Calculated properties

| Formula | Symmetry | Method | Result |
|---|---|---|---|
| LaRuRhAs2 | I-4m2 | r²SCAN | nearest neighbours (Rh–As) 2.43 Å; nearest neighbours (Ru–As) 2.43 Å; nearest neighbours (La–As) 3.29 Å |
| BaGa2O4 | Cmc21 | r²SCAN | electron mass (along c) 0.36 m_e; electron mass (along b) 0.37 m_e; electron mass (along a) 0.41 m_e |
| AuBa4Ga | #123 | r2SCAN+rVV10 | interband ε2 (0.5 eV) 33; interband ε2 (0.75 eV) 31; interband ε2 (1 eV) 28; interband ε2 (1.25 eV) 22; interband ε2 (1.5 eV) 15; interband ε2 (2 eV) 9.8 |
| Co12Hf2Si7 | #174 | r²SCAN | resistivity times mean free path along worst axis 46.9 ×10⁻¹⁶ Ω m²; spin polarisation of current 27 % |